We ran TASK on interstitial oxygen near the interface of an Al2O3 layer on Ga-terminated GaAs(001) (6.2 Å into the amorphous Al2O3 from interface 1, the upper cation-terminated (001) face of GaAs against Al2O3, bonded to 1 Al + 1 O at charge 0, bonded to 3 Al at charge -2) (remark: one site in one model; shallow levels aren't counted; the defect moves or rebonds away from this site; its depth differs with its charge) and found that its equilibrium defect charge state across the full band gap of GaAs is -2 e.